Computed values

rev-vdW-DF2 predicts that breakdown of CHC already adsorbed on molybdenum (110) into CH* and adsorbed C (remark: this method missed its lab check) has an activation barrier relative to the adsorbed reactant of 1.32 eV.
rev-vdW-DF2 predicts that the band of the O-H stretch of OH bonded to two Al (the lower in wavenumber of 2 such; one mode per cell) at the reacting site before the step O-H* + MoCl5 → O-MoCl4* + HCl on hydroxylated α-Al2O3(0001) surface with 15.3 bridging OH groups per nm² (cell area 1.4 nm²) has a mean length of the bonds involved in the stretch of 0.972 angstrom.
DD-r2SCAN gives the (F_i + H_i) complex in ZnGaInO4 [P2/m] (cation-ordered structure, total magnetic moment 2 μB for q = +2 and 1 μB for q = +1) (remark: the same atoms are lower as another defect) a configuration coordinate displacement ΔQ for the +2/+1 transition of 3.19 amu^½ Å and a largest shift in atomic position between the relaxed +2 and +1 charge states of 0.20 angstrom.
HISS predicts that V_O–2H complex near the interface of a-HfO2 on a-InGaZnO4 (at a depth of 0.8 Å in amorphous InGaZnO4 from interface 1) (remark: one site in one model; a nearby site is lower; a lower state of another sort isn't counted; includes a wider rearrangement of the stack; a lower structure may be missing; the passivant doesn't stay bonded at the defect; not checked against measurements) has a total detachment energy of 2 H to free atoms, Fermi level at the valence band edge of amorphous InGaZnO4 of 11.86 eV and a binding energy of 2 H relative to free atoms (positive = bound), with the Fermi level at midgap of amorphous InGaZnO4 of 8.30 eV.
rev-vdW-DF2 predicts that CH3OH* dissociation to CH2OH* and H* on the PhEt-covered Ru(0001) surface (1.3 PhEt/nm²) (1.59 nm² cell, PhEt: ethylbenzene) (remark: this method missed its lab check on clean surfaces' barriers) has an activation barrier relative to the adsorbed reactant of 0.75 eV and a reverse activation barrier from the separately adsorbed products of 1.05 eV.
DFT (PBEsol) predicts that perovskite SrTiO3:Hf (1 Hf_Ti per 4 f.u.) (biaxially strained (111) film, ε = +2%, space group P1) (remark: not checked against measurements; for one orientation of the dopants) has a softest optical mode frequency at Γ (20 atoms per cell, LO-TO splitting not included) of 40 1/cm and a maximum zone-center optical frequency ω_max for the 20-atom cell excluding LO-TO splitting of 803 1/cm.
LAK with a full core hole on r2SCAN geometries predicts that an O atom (neighbours Zn at 1.93 Å (which has 4 O), In at 2.09 Å (4 O), In at 2.29 Å (5 O), Zn at 2.42 Å (5 O); 2.71 Å from the defect) at an O vacancy (charge +2; the missing O was bonded to 2 In and 1 Ga; nearest metals In at 2.2 Å, Ga at 2.7 Å, Zn at 2.7 Å, In at 2.7 Å and Zn at 3.0 Å) in a-In–Ga–Zn–O with cation ratio In:Ga:Zn = 2:1:1 (remark: such values missed their lab check; a learned potential made the glass) has a ΔE_onset (O K-edge XAS, relative to the same atom without the defect) of -1.23 eV and an O K-edge XAS spectral centroid relative to that of the same atom in the absence of the defect of 0.01 eV.
r2SCAN-D4//ωB97X-D3(BJ) gives the gas-phase dissociation SbH2(OEt) → SbH(OEt) + H (remark: not checked against measurements) a bond cleavage energy at 0 K of 2.67 eV.
rev-vdW-DF2//r2SCAN+rVV10 gives W(110) slab, initially bare, with F surface coverage of 14.2 atoms per square nanometre (0.85 nm² surface cell) (remark: r2SCAN+rVV10 missed its lab check on level shifts) a vacuum level relative to the Fermi level of 5.60 eV and a modification-induced work function change, ΔΦ of 0.60 eV.
r2SCAN+rVV10 gives a substrate-free HfO2 film 8 cation layers thick, cut parallel to the (100) plane of the tetragonal P42/nmc crystal (Miller indices refer to a 3.6 × 3.6 × 5.2 Å cell, 3 O per 37 Å² cell on each surface replaced by 2 F each) (remark: not checked against measurements; it may have no barrier to the lower form; only metastable) an E_surf (mean of both faces, relative to the crystal and free HF and H2O at 0 K) of -0.77 J m-2, an energy measured from bulk monoclinic (P21/c) and reservoirs of free HF and H2O at 0 K of -92.9 meV per cation, an energy relative to the most stable structure found for this film of 91 meV per cation and an absolute difference in E_vac between the top and bottom surfaces of 0.18 eV.
r2SCAN meta-GGA predicts that Ag on the Sc site at the Σ5 (210)[001] symmetric tilt grain boundary of L1_2 Al3Sc (with 0.89 solute atoms per square nanometre) (remark: not checked against measurements) has a minimum E_seg with respect to an equivalent bulk Al3Sc site (negative if bound) of -1.06 eV.
PBEsol + Boltzmann transport with a constant mean free path predicts that Ba5Sn3 [I4/mcm] (r2SCAN structure) (remark: the same calculation in r2SCAN missed its lab check; so anisotropic that a polycrystal's value can lie far from the mean) has an ordinary low-field Hall coefficient RH for B ∥ a at 295 K (negative for electrons) of -69.9 ×10⁻¹⁰ m³/C, an ordinary Hall resistivity per unit field ρH/B at 295 K for weak B along c (negative for electron-like conduction) of 65.3 ×10⁻¹⁰ m³/C and a low-field ordinary Hall constant at 295 K, averaged over field directions (positive if hole-like) of -24.8 ×10⁻¹⁰ m³/C.
r2SCAN with HSE06 band edges gives Mg on Si's site in diamond cubic Si [Fd-3m] (in the growth that favours it most, with chemical potentials relative to the elements of -0.31 eV for Mg and 0 eV for Si) (remark: not checked against measurements) an E_form at the VBM (q = -1) of 3.65 eV and an E_form at the VBM (q = -2) of 4.68 eV.
r2SCAN meta-GGA predicts that an O atom (bonded to 3 Ga; 2.25 Å from the defect) at interstitial H (charge +1; as a hydroxyl; nearest metals Ga at 2.3 Å, Ga at 2.3 Å, Ga at 2.8 Å, Ga at 2.8 Å and Ga at 3.2 Å) in amorphous Ga2O3 (remark: not checked against measurements; a learned potential made the glass; without the cell's charged background, about 0.2 eV higher per unit of positive charge; with the core hole its sign may differ) has an O 1s binding energy shift in the initial-state approximation, relative to the O mean in the pristine film of -0.48 eV and an O 1s BE shift (initial state only, same atom, defective minus pristine) of -0.02 eV.
HSE06-D3(BJ)//r2SCAN+rVV10 gives the etch step SF6(g) → F (on 3 Mo) + SF5 (near the surface, with no covalent bond to it), where the SF5 is held as an anion (SF6 breaking its S-F bond) on monolayer MoS2, with one top S in 16 missing (1.40 nm² surface cell) (remark: not checked against measurements) an intrinsic activation barrier (referenced to the adsorbed reactants) of 1.35 eV, a ΔE‡ measured from the separated reactants of 1.00 eV, a backward barrier of 1.64 eV and an overall forward barrier (maximum energy rise between any two states in reaction order) of 1.35 eV.
PBEsol on rescaled r2SCAN geometries gives a suspended (100)-oriented film, 0.64 nm in thickness, of TiN [Fm-3m] (3-atomic-layer slab, ordered F adsorption on the top side at a coverage of 5.6 × 10¹⁴ atoms/cm², conduction along [001] at 300 K) (remark: not checked against measurements) a G_ball/W of 7.04 G₀/nm, an area-normalized ballistic conductance of 0.864 ×10¹⁵ S/m², an area-normalized ballistic conductance relative to bulk of 0.763, an electrical conductivity normalized to the bulk value for the same constant relaxation time of 0.645 and a ballistic conductance relative to the clean film along the same crystal direction of 0.797.